DFT results

| formula | symmetry | system | theory | remark | result |
|---|---|---|---|---|---|
| the reaction Ru(C2H5)Cp(CO)2* → RuCp(CO)2* + C2H5* on Ru(0001) precovered with 1.3 (Cp) per nm² | - | 1.59 nm² cell | harmonic transition-state theory on optB88-vdW//rev-vdW-DF2 | the same calculation in rev-vdW-DF2 missed its lab check on clean surfaces' barriers; may be too fast, as any rise to the separated fragments isn't counted | log10 of the forward rate constant in s⁻¹ (200 °C) 8.2; log10 of the forward rate constant in s⁻¹ (300 °C) 8.9; log10 of the forward rate constant in s⁻¹ (400 °C) 9.5; log10 of the reaction probability per collision from the gas (300 °C, if the layer doesn't block it) 0.0 |
| TiCl2* on Si-terminated C54-TiSi2(111) | - | - | RPBE//rev-vdW-DF2 | the same calculation in rev-vdW-DF2 missed its lab check; some starts fell apart, so it may be short-lived | formation energy (against Ti(s), HCl(g) and H2(g)) -2.88 eV |
| rutile-type TiO2–SnO2 superlattice with (001) interfaces | - | 3/3 cation-layer stacking, stress-free Amm2 structure, axes of the ideal rutile cell, a ≤ b | PBEsol on r2SCAN+rVV10 geometries | not checked against measurements | mean Born effective charge of O along a -2.53 e; mean Born effective charge of O along b -2.53 e; mean Born effective charge of O along c -2.86 e |
| fcc Ir(111)/TiN(111)/fcc Ir(111) junction with 11 atomic layers of N-terminated rock-salt TiN | - | bottom/middle/top, surface cell ratio 16:13:16, ε_max = 0.5%, in-plane rotation of close-packed rows between adjacent crystals 14° (lower interface), 14° (upper interface), leads co-oriented | r²SCAN | an idealized interface; a lower structure may exist | net Bader charge per area of the lower Ir 3.1 e/nm²; net Bader charge per area of the TiN -6.3 e/nm²; net Bader charge per area of the upper Ir 3.1 e/nm² |
| a-InGaZnO4 (cooled at 3 K/ps) with interstitial H | - | 168-atom model no. 4, E_F = E_CBM, chemical potential from ½H2 | HSE06 | a learned potential made the glass; not checked against measurements | formation energy at the most stable site (charge +1) -0.91 eV; formation energy at the most stable site (charge -1, counting only the hydride at -1) 0.94 eV; formation energy at the most stable site (charge -1, as a hydroxyl beside two trapped electrons) 0.57 eV |
| initially bare GaN(10-10), after adsorbing 12.2 F per nm² | - | 0.99 nm² cell | HSE06//r2SCAN+rVV10 | a rebuilt layer, which a real surface needn't reach | shift of the vacuum level from the unmodified surface (against the potential deep in the slab) 2.14 eV |
| rutile TiO2 | P42/mnm | tungsten incorporated on the titanium sublattice (W_Ti), charge +1, spin 1/2, about D2h symmetry, nucleus: O with 3 Ti at 1.94 to 1.96 Å, 5.44 Å from the atom with the most spin, mean of 4 alike | DD-PBE0 on HSE06 geometries | - | isotropic ¹⁷O hyperfine coupling a -2.54 MHz; axial ¹⁷O hyperfine coupling b (A∥ = a + 2b) 0.15 MHz; quadrupole coupling eQVzz/h of ¹⁷O 1.38 MHz; net spin on the atom (in its Voronoi cell) 0.000 electrons |
| NH2/H-terminated AlN(10-10) (one NH2 on each surface Al, one H on each surface N) | - | band of the C-C stretch of CH3 bonded to C (mixed with the rock of CH3 bonded to C; one mode per cell) at the reacting site after the step N-H* + Hf(NEtMe)4 → N-Hf(NEtMe)3* + HNEtMe, simulation cell of 0.9 nm² | PBEsol | the product may have lower forms | mean length of the stretching bonds 1.527 Å |
| monoclinic HfO2 | P21/c | Ni on Hf's site, charge +2, spin 1, about C1 symmetry, nucleus: Hf with 7 O at 2.01 to 2.28 Å, 4.04 Å from the atom with the most spin | PBEsol on HSE06 geometries | hardly checked against measurements for such a metal; a lower, rearranged state exists; the isotropic part lacks core polarization | isotropic ¹⁷⁷Hf hyperfine coupling a -7.42 MHz; axial ¹⁷⁷Hf hyperfine coupling b (A∥ = a + 2b) 0.05 MHz |
| α-cristobalite SiO2(101) with 4.9 Q3 silanols (single Si-OH) per nm² | - | reaction O-AlEt2* + NH3 → O-AlEt(NH2)* + C2H6 (co-reactant's ligand exchange; following O-H* + AlEt3 → O-AlEt2* + C2H6; the grafted Al is bonded to one O and one OH of the surface), surface supercell of 1.63 nm² | r2SCAN+rVV10 | - | length of the new Al-N bond in the product 1.79 Å; length of the new H-O bond in the product 0.99 Å |
| WC | P-6m2 | O migration by the interstitial mechanism, in the slowest direction, within the (001) plane | PBEsol + harmonic transition-state theory on rescaled r2SCAN geometries and vibrations | not checked against measurements; a lower path may have been missed; most of the impurity would be trapped at vacancies, so a measured diffusivity would be lower | log10 of the diffusivity in m²/s (100 °C) -43.2; log10 of the diffusivity in m²/s (400 °C) -26.5; log10 of the diffusivity in m²/s (800 °C) -18.7; activation energy of diffusion (Arrhenius slope at 400 °C) 2.78 eV; log10 of the diffusion prefactor D0 in m²/s (400 °C) -5.6 |
| gaseous CF2SO2OH | - | - | ωB97M-V//ωB97X-D3(BJ) | not checked against measurements | adiabatic electron affinity 2.60 eV |
| C | P63/mmc | graphitic phase, sheared on the (0001) plane in the [1-100] direction, remaining stresses zero | r2SCAN+rVV10 | - | distance between the C-C neighbours that the load stretches most (at 0% shear strain) 1.417 Å; distance between the C-C neighbours that the load stretches most (at 1.4% shear strain) 1.417 Å; distance between the C-C neighbours that the load stretches most (at 3.5% shear strain) 1.417 Å; distance between the C-C neighbours that the load stretches most (at 5.2% shear strain) 1.417 Å; distance between the C-C neighbours that the load stretches most (at 6.1% shear strain) 1.417 Å; distance between the C-C neighbours that the load stretches most (at 6.6% shear strain) 1.417 Å |
| amorphous Si3N4 with 4.3 NH2 and 4.3 NH per nm² | - | Cl atom (bonded to Zr; one of 4 alike) of intact adsorbed ZrCl4, coverage 0.86 per nm² | r2SCAN+rVV10 | one small patch, and a learned potential made the glass; the surface is metastable, as it has a lower form | bond length Cl-Zr 2.47 Å; height above the adsorbate-free surface's top heavy atom 0.7 Å |
| a-InGaZnO (In:Ga:Zn = 1:1:2) | - | O atom (of a hydroxyl; neighbours Ga at 1.91 Å (which has 4 O), Zn at 2.00 Å (4 O); H at 0.968 Å; 0.97 Å from the defect) at interstitial H (charge +1; as a hydroxyl; nearest metals Ga at 2.4 Å, Zn at 2.5 Å, Ga at 3.2 Å, In at 3.3 Å and In at 3.6 Å), 1 eV smearing, energy calibration from the experimental ZnO peak position | LAK with a full core hole on r2SCAN geometries | not checked against measurements; a learned potential made the glass | peak cross-section of the O K-edge absorption (the only peak) 1.73 Mb |
| monoclinic ZrO2, space group P21/c, with Y on 12.5% and Ta on 12.5% of cation sites | - | no applied stress, one SQS realization with cell contents Zr24Y4Ta4O64 | PBEsol | not checked against measurements | energy relative to the polar Pca21 phase -36.7 meV per formula unit |
| interstitial H near the interface of pseudomorphic Si0.5Ge0.5 on Si(001) | - | z = 1.4 Å into Si0.5Ge0.5 from interface 1, at charge +1 1 Ge and 1 Si neighbours, at charge -1 1 Si neighbours | HSE06 | one site in one model; a metastable level; its depth differs with its charge; this method missed its lab check; includes rebonding | vertical level above valence band of Si0.5Ge0.5 (charge +1 to 0) 0.54 eV; relaxation energy after the vertical transition (charge +1 to 0) 0.07 eV; vertical level above valence band of Si0.5Ge0.5 (charge 0 to +1) 0.42 eV; relaxation energy after the vertical transition (charge 0 to +1) 0.05 eV; mass-weighted displacement ΔQ between the charge states (+1/0) 7.8 amu^½ Å |
| surface reaction MoOCl4(ads) + H(ads) → MoOCl3(ads) + HCl(ads) on Si-terminated hexagonal MoSi2(10-11) | - | - | harmonic transition-state theory on rev-vdW-DF2 | this method missed its lab check on barriers; only an estimate, as no saddle converged | log10 of the forward rate constant in s⁻¹ (200 °C, per site at unit coverages) -6.2; log10 of the forward rate constant in s⁻¹ (300 °C, per site at unit coverages) -2.7; log10 of the forward rate constant in s⁻¹ (400 °C, per site at unit coverages) -0.2; log10 of the backward rate constant in s⁻¹ (300 °C, per site at unit coverages) 0.9 |
| 5-layer MoS2 with AbA BcB AbA BaB AcA stacking | - | sites labeled bottom to top, uppercase for anions and lowercase for cations | rev-vdW-DF2 | not checked against measurements | mean electrostatic potential at layer 2's atoms minus layer 1's (from the bottom) -51.2 mV; mean electrostatic potential at layer 3's atoms minus layer 2's (from the bottom) 60.0 mV; mean electrostatic potential at layer 4's atoms minus layer 3's (from the bottom) -0.1 mV; mean electrostatic potential at layer 5's atoms minus layer 4's (from the bottom) -69.8 mV |
| free-standing HfO2 slab (parent phase: polar orthorhombic Pca21, orientation: (100), cation layers: 6) | - | polar axis c, 1×2 cell, bare, doped with 1 Si for Hf per 51 Å² cell, dopants in the middle layers | r2SCAN+rVV10 | not checked against measurements; includes the doped film's leaving its phase | solution energy (taking up α-cristobalite and giving off monoclinic HfO2) 0.422 eV per Si; magnitude of the change on doping in the vacuum-level step 0.08 eV |
| gaseous BiMe2(OH) | - | - | PBE0-D3(BJ) | - | dipole moment 2.22 D; HOMO energy -6.88 eV; computed HOMO-LUMO gap 6.05 eV; zero-point energy 221.3 kJ/mol; standard entropy at 298 K 374 J/(mol K); harmonic wavenumber of the strongest infrared band 540 cm-1 |
| the gas-phase reaction GaMe2(NMe2) → GaHMe2 + MeN=CH2 | - | - | transition-state theory on PBE0-D3(BJ) | not checked against measurements | log10 of the high-pressure rate constant in s⁻¹ (200 °C) -4.8; log10 of the high-pressure rate constant in s⁻¹ (300 °C) -1.6; log10 of the high-pressure rate constant in s⁻¹ (400 °C) 0.7 |
| unimolecular decomposition LaCl2(NCO)⁻ → Cl⁻ + LaCl(NCO) in vacuum | - | - | ωB97M-V//ωB97X-D3(BJ) | not checked against measurements | dissociation energy at 0 K 3.23 eV |
| zinc blende Zn0.67Mg0.33O with uncompensated vacancies on 2.08% of the O sites | - | no applied stress, one SQS realization with cell contents Zn32Mg16O47 | r2SCAN+rVV10 | not checked against measurements | lattice constant a 4.527 Å |
| gas-phase reaction Al(OMe)3 + NH3 → Al(NH2)(OMe)2 + MeOH | - | - | transition-state theory on CCSD(T)//PBE0-D3(BJ) | not checked against measurements; the saddle lies below the separated products; the reactants first form a complex; the barrier from the reactants' complex may be much higher | log10 of the rate per molecule in s⁻¹ under 100 Pa of the co-reactant (200 °C) 3.6; log10 of the rate per molecule in s⁻¹ under 100 Pa of the co-reactant (300 °C) 4.4; log10 of the rate per molecule in s⁻¹ under 100 Pa of the co-reactant (400 °C) 4.8 |
| amorphous SiOCN with 11 at.% H (Si40O40N18C10H14 model) | - | reaction Si-O + H2 → Si-H + H-O of one molecule with one Si-O bond, at one 1.68 Å bond picked for a low transition state, with the attacked Si bonded to 2 O, 1 N and 1 C, and the leaving O to 2 Si at an angle of 153° to the bond | rev-vdW-DF2 on r2SCAN+rVV10 geometries | barely checked against measurements; the glass is a bond-switching model; probably about 0.2 eV too low, to judge by coupled cluster on molecules | transition-state energy (relative to the free gas and the empty glass) 1.76 eV; activation barrier (from the molecule's lowest state beside the bond) 1.88 eV |
| gas-phase reaction AlMe2Br → AlMe2 + Br | - | - | CCSD(T)//PBE0-D3(BJ) | not checked against measurements | bond dissociation enthalpy at 298 K 444.1 kJ/mol |
| extra Ru atom in borosilicate glass with four B to 15 Si | - | for q = +1, averaged over cells with only the lowest-energy site of each counted | r²SCAN | the glass is a bond-switching model | Bader charge of Ru 0.80 e; net spin moment 3 μB |
| reaction 2 Ni(CH2CHCH2)2(g) + 4 SiHCl3(g) → Ni2Si(s) + 3 SiCl4(g) + 4 CH3CHCH2(g) | - | - | rev-vdW-DF2 | this method missed its lab check, putting depositions too far uphill | electronic reaction energy -4.92 eV; reaction free energy with each gas at 1 bar (200 °C) -5.36 eV; reaction free energy with each gas at 1 bar (300 °C) -5.51 eV; reaction free energy with each gas at 1 bar (400 °C) -5.65 eV |
| a shorted capacitor of wurtzite Al0.67Sc0.33N (0001) between Ti-ended TiN(111) electrodes | - | 8 cation planes thick, ordered alloy with zigzag chains of the rarer cation, rock-salt TiN strained to fit the film, single domain, with 1/3 N added for each outermost cation at its top interface, polarized toward the top interface, planes counted from the interface that the polarization points away from | r2SCAN+rVV10 | not checked against measurements; the electrode is strained by up to 5.6% | mean cation Bader charge in cation plane 7 2.23 e; mean cation Bader charge in cation plane 8 2.03 e |
| adsorbate-free (111) surface of CoSi2 with Si/Co/Si as its top three atomic layers | - | O atom (bonded to C and Si, and to Si of the surface) of intact adsorbed SiMe3(OMe), coverage 0.91 × 10¹⁴ cm⁻² | PBEsol ΔSCF on r2SCAN+rVV10 geometries | not checked against measurements | core-level O 1s binding-energy shift (relative to O bonded to C and Si in gaseous SiMe3(OMe), after adding the adsorbate-free surface's work function) 0.71 eV |
| zinc blende Ge0.5Si0.5 | F-43m | cobalt incorporated on the silicon sublattice (Co_Si) | HSE06 | unreliable, as a larger cell changes the relaxation energy greatly; this method missed its lab check on levels | mean phonon energy (electron capture at charge 0) 32 meV |